Computed values

Formula & Symmetry & Functional & Result \\
\hline
RuCdTeO6 & P-31c, trigonal & DFT-r2SCAN & Te 5p orbital occupancy per atom 1.2; centroid of the occupied Te 5p PDOS (E_VBM = 0) -6.95 eV; O 2p orbital occupancy per atom 5.0; centroid of the occupied O 2p PDOS (E_VBM = 0) -4.29 eV \\
Gd4Sb3 & I-43d & r2SCAN+rVV10 & Sb 5p orbital occupancy per atom 3.7; barycentre of the filled part of the Sb 5p band referenced to the Fermi energy -2.89 eV \\
ordered Cs0.375Rb0.5K0.125Cl & R-3m, rhombohedral & r2SCAN+rVV10 & Cs 5p orbital occupancy per atom 6.0; centroid of the occupied Cs 5p PDOS (E_VBM = 0) -5.74 eV; Rb 4p orbital occupancy per atom 6.0; centroid of the occupied Rb 4p PDOS (E_VBM = 0) -8.18 eV; K 3p orbital occupancy per atom 6.0; centroid of the occupied K 3p PDOS (E_VBM = 0) -11.27 eV \\
Mn8Ca7SrO21 & P1, triclinic & r2SCAN+U & Mn 3d orbital occupancy per atom 4.9; barycentre of the filled part of the Mn 3d band referenced to the Fermi energy -4.39 eV; O 2p orbital occupancy per atom 5.2; barycentre of the filled part of the O 2p band referenced to the Fermi energy -3.55 eV \\
Ba6In2Ga & P42/mnm & DFT-r2SCAN & Ga 4s orbital occupancy per atom 1.7; barycentre of the filled part of the Ga 4s band referenced to the Fermi energy -5.58 eV; Ga 4p orbital occupancy per atom 3.1; barycentre of the filled part of the Ga 4p band referenced to the Fermi energy -0.88 eV \\
KH2SeI & Pmma & r2SCAN+rVV10 & K 3p orbital occupancy per atom 6.0; centroid of the occupied K 3p PDOS (E_VBM = 0) -12.52 eV; H 1s orbital occupancy per atom 0.7; centroid of the occupied H 1s PDOS (E_VBM = 0) -4.44 eV; Se 4p orbital occupancy per atom 4.4; I 5p orbital occupancy per atom 5.7 \\
Pd8BAs2 & C2/m, monoclinic & DFT-r2SCAN & As 4p orbital occupancy per atom 3.4; barycentre of the filled part of the As 4p band referenced to the Fermi energy -5.01 eV \\
Cs2CrNp2S6 & C2/m & r2SCAN+rVV10 & Cs 5p orbital occupancy per atom 6.0; Cr 3d orbital occupancy per atom 4.6; Np 6d orbital occupancy per atom 2.1; Np 5f orbital occupancy per atom 4.0; S 3p orbital occupancy per atom 4.7 \\
Re2K3OBr10 & I422, tetragonal & r2SCAN+rVV10 & K 3p orbital occupancy per atom 6.0; centroid of the occupied K 3p PDOS (E_VBM = 0) -13.19 eV; Re 5d orbital occupancy per atom 5.0; centroid of the occupied Re 5d PDOS (E_VBM = 0) -3.47 eV; O 2p orbital occupancy per atom 4.6; centroid of the occupied O 2p PDOS (E_VBM = 0) -6.66 eV \\
ordered Sc3SiSe0.5S1.5 & C2/m, monoclinic & DFT-r2SCAN & Sc 3d orbital occupancy per atom 1.9; barycentre of the filled part of the Sc 3d band referenced to the Fermi energy -3.04 eV; Si 3p orbital occupancy per atom 3.3; barycentre of the filled part of the Si 3p band referenced to the Fermi energy -2.07 eV; Se 4p orbital occupancy per atom 4.7; barycentre of the filled part of the Se 4p band referenced to the Fermi energy -4.80 eV \\
Y4N2Te3 & P21/c & r2SCAN+rVV10 & Te 5p orbital occupancy per atom 4.7; centroid of the occupied Te 5p PDOS (E_VBM = 0) -1.94 eV \\
Sn2Au4CuSr & R-3m, rhombohedral & DFT-r2SCAN & Cu 3d orbital occupancy per atom 9.8; barycentre of the filled part of the Cu 3d band referenced to the Fermi energy -2.39 eV; Au 5d orbital occupancy per atom 9.7; barycentre of the filled part of the Au 5d band referenced to the Fermi energy -4.84 eV; Sn 5s orbital occupancy per atom 1.7; barycentre of the filled part of the Sn 5s band referenced to the Fermi energy -7.49 eV \\
Rh5MgLa2B2 & P4/mbm, tetragonal & DFT-r2SCAN & B 2p orbital occupancy per atom 2.3; barycentre of the filled part of the B 2p band referenced to the Fermi energy -3.97 eV \\
C13H9N3O4Se & P-1 & r2SCAN+rVV10 & C 2p orbital occupancy per atom 2.7; centroid of the occupied C 2p PDOS (E_VBM = 0) -4.72 eV; H 1s orbital occupancy per atom 0.7; centroid of the occupied H 1s PDOS (E_VBM = 0) -5.71 eV; O 2p orbital occupancy per atom 4.5; centroid of the occupied O 2p PDOS (E_VBM = 0) -3.68 eV \\
Rh5CrSc6 & Immm, orthorhombic & DFT-r2SCAN & Sc 3d orbital occupancy per atom 1.8; barycentre of the filled part of the Sc 3d band referenced to the Fermi energy -2.57 eV; Cr 3d orbital occupancy per atom 4.9; barycentre of the filled part of the Cr 3d band referenced to the Fermi energy -2.45 eV; Rh 4d orbital occupancy per atom 8.4; barycentre of the filled part of the Rh 4d band referenced to the Fermi energy -2.96 eV \\
Al4Cu2Zr & P21/m, monoclinic & DFT-r2SCAN & Zr 4d orbital occupancy per atom 3.4; barycentre of the filled part of the Zr 4d band referenced to the Fermi energy -2.45 eV; Cu 3d orbital occupancy per atom 9.7; barycentre of the filled part of the Cu 3d band referenced to the Fermi energy -4.54 eV; Al 3p orbital occupancy per atom 2.3; barycentre of the filled part of the Al 3p band referenced to the Fermi energy -4.03 eV \\